Computed values

Formula  Symmetry  System  Functional  Remark  Solute–vacancy binding enthalpy at 0 K (positive when the pair is bound) [eV]
Al1 Ru1  Pm-3m  Pt diffusing by the vacancy mechanism, Al-site substitutional–vacancy pair, vacancy also on the Al site  PBEsol on r2SCAN geometries  not checked against measurements; a lower, disordered structure isn't counted; a structure wasn't relaxed in its final electronic state; the vacancy wasn't relaxed in its final electronic state  0.62